DFT results

Calculations on a regular Si atom (as a self-trapping site) near the interface of monoclinic HfO2(001) on amorphous SiO2 (d = 0.6 Å from interface 1 into a-SiO2, local coordination 4 × O) with HISS (remark: one site in one model; includes a wider rearrangement of the stack; the same calculation in HSE06 missed its lab check) yield a transition level above valence band of monoclinic HfO2 (0/-2) of 5.96 eV.